First-principles data

DFT (r2SCAN) run on GaN (gallium nitride), boron-arsenic pair (BGa–AsN), overall spin moment 0 μB when the defect charge is +2, 1 μB when it is +1 (remark: one charge would lose its carrier to a band) finished: offset ΔQ of the potential energy curve minima for charge states +2 and +1 = 4.42 amu^½ Å, largest shift in atomic position between the relaxed +2 and +1 charge states = 0.57 Å
HSE06 on r²SCAN geometries run on a-Ga-Zn-O (cation ratio Ga:Zn = 1:2), Ga atom (with a share of the trapped electrons; neighbours O at 1.86, 1.93 and 2.00 Å; nearest metal Zn at 2.60 Å; 1.72 Å from the defect) at an O vacancy (charge 0; the missing O was bonded to 1 Ga and 3 Zn; nearest metals Zn at 1.5 Å, Ga at 1.7 Å, Zn at 2.2 Å, Zn at 2.2 Å and Zn at 3.3 Å) (remark: such values missed their lab check; a learned potential made the glass) finished: ⁷¹Ga quadrupolar coupling constant C_Q = 23.5 MHz, EFG asymmetry parameter η = 0.41